DFT results

Y12Pb2As7Sb7 (space group P-1), close pair / r2SCAN / shortest Pb–Pb distance: 4.085 Å
Ta₄Ir₄Al₇Pb (space group I4/mmm, #139), middle pair / r2SCAN / shortest Pb–Pb distance: 3.518 Å
Ga₉Al₁₆Pb₂P₁₈As₉ (space group Cm, #8), small pair separation / PBEsol / shortest Pb–Pb distance: 4.102 Å